{"formula": "BaSeO3", "sg": "#160", "xc": "r2SCAN, of the electrons alone, at long wavelengths", "birefringence": 0.106, "n": 1.909}
{"formula": "Sc2Si3O9", "sg": "#2", "xc": "r2SCAN, of the electrons alone, at long wavelengths", "birefringence": 0.072, "n": 1.779}
{"formula": "TaOBr3", "sg": "#136", "xc": "r2SCAN, of the electrons alone, at long wavelengths", "birefringence": 0.142, "n": 2.027}
{"formula": "Hg8Mo3O13", "sg": "#2", "xc": "r2SCAN, of the electrons alone, at long wavelengths", "birefringence": 0.701, "n": 2.561}
{"formula": "hexagonal GdFeO3", "sg": "#185", "xc": "HSE06, on the structure from r2SCAN+U, of the electrons alone, at long wavelengths", "birefringence": 0.080, "n": 2.142}
{"formula": "CsCN3", "sg": "#2", "xc": "HSE06, of the electrons alone, at long wavelengths", "birefringence": 0.234, "n": 1.498}
{"formula": "Al2TiO5", "sg": "#58", "measured": "Al2TiO5 (orthorhombic, Cmcm): refractive index 1.98 (at 589 nm, least principal value)", "xc": "r2SCAN, of the electrons alone, at long wavelengths", "birefringence": 0.213, "n": 1.894}
{"formula": "KCaCdAlS4", "sg": "#7", "xc": "r2SCAN, of the electrons alone, at long wavelengths", "birefringence": 0.086, "n": 2.066}
{"formula": "Ga4NbO8", "sg": "C2/m", "xc": "PBEsol+U, on the structure from r2SCAN, of the electrons alone, at long wavelengths", "birefringence": 0.221, "n": 2.114}
{"formula": "Li2CN2", "sg": "#148", "xc": "r2SCAN, of the electrons alone, at long wavelengths", "birefringence": 0.082, "n": 1.502}
{"formula": "LiAlTiO4", "sg": "#62", "xc": "r2SCANh, of the electrons alone, at long wavelengths", "birefringence": 0.081, "n": 2.021}
{"formula": "Li2Nb4O11", "sg": "#161", "xc": "HSE06, of the electrons alone, at long wavelengths", "birefringence": 0.011, "n": 2.193}
{"formula": "Pb2HfO4", "sg": "#55", "xc": "B3LYP, of the electrons alone, at long wavelengths", "birefringence": 0.277, "n": 2.139}
{"formula": "La2Ta3O8S2", "sg": "#58", "xc": "r2SCAN, of the electrons alone, at long wavelengths", "birefringence": 0.269, "n": 2.391}
{"formula": "LiRuO3", "sg": "#161", "xc": "HSE06, on the structure from r2SCAN, of the electrons alone, at long wavelengths", "birefringence": 0.273, "n": 3.424}
{"formula": "Na2PdC4", "sg": "C2/m", "xc": "HSE06, of the electrons alone, at long wavelengths", "birefringence": 0.577, "n": 2.004}
{"formula": "Sr2Si(CN2)4", "sg": "#121", "xc": "r2SCANh, of the electrons alone, at long wavelengths", "birefringence": 0.362, "n": 1.745}
{"formula": "AuGaS2", "sg": "#72", "xc": "r2SCANh, of the electrons alone, at long wavelengths", "birefringence": 0.580, "n": 2.444}
{"formula": "TeO2", "sg": "#43", "measured": "TeO2 (phase not stated): refractive index 2.35 (visible); TeO2 (tellurite, Pbca): size of the birefringence 0.35 (single crystal, at 671 nm)", "xc": "HSE06, of the electrons alone, at long wavelengths", "birefringence": 0.297, "n": 2.025}
{"formula": "Ba8Hf7TiO24", "sg": "#221", "xc": "r2SCAN, of the electrons alone, at long wavelengths", "birefringence": 0.000, "n": 2.122}
{"formula": "KTaO3", "sg": "#227", "measured": "KTaO3 (cubic perovskite, Pm-3m): refractive index 2.24 (at 633 nm, 298 K)", "xc": "r2SCAN, of the electrons alone, at long wavelengths", "birefringence": 0.000, "n": 2.009}
{"formula": "BeW3O7", "sg": "#173", "xc": "r2SCANh, of the electrons alone, at long wavelengths", "birefringence": 0.319, "n": 2.642}
{"formula": "M'-type YTaO4", "xc": "r2SCANh, of the electrons alone, at long wavelengths", "birefringence": 0.084, "n": 2.032}
{"formula": "CsPr2LuI2O12", "sg": "#147", "xc": "r2SCAN0, of the electrons alone, at long wavelengths", "birefringence": 0.157, "n": 1.737}
{"formula": "Te2Se", "sg": "#160", "xc": "HSE06+D3, of the electrons alone, at long wavelengths", "birefringence": 1.377, "n": 4.968}
{"formula": "MgInGaSnN4", "sg": "#7", "xc": "r2SCANh, of the electrons alone, at long wavelengths", "birefringence": 0.041, "n": 2.373}
{"formula": "LiVO3", "sg": "#14", "xc": "r2SCAN, of the electrons alone, at long wavelengths", "birefringence": 0.196, "n": 1.905}
{"formula": "NaAlSi6O(CN2)4N6", "sg": "#4", "xc": "PBE0, of the electrons alone, at long wavelengths", "birefringence": 0.261, "n": 1.727}
{"formula": "MgBe3GeN4", "sg": "#156", "xc": "r2SCAN, of the electrons alone, at long wavelengths", "birefringence": 0.150, "n": 2.223}
{"formula": "IrTa3O9", "sg": "P6322", "xc": "r2SCANh, of the electrons alone, at long wavelengths", "birefringence": 0.141, "n": 2.411}
{"formula": "Mg4Nb2WO12", "sg": "#148", "xc": "r2SCAN, of the electrons alone, at long wavelengths", "birefringence": 0.088, "n": 2.160}
{"formula": "KLiSn2Te3", "sg": "#186", "xc": "r2SCANh, of the electrons alone, at long wavelengths", "birefringence": 1.041, "n": 3.376}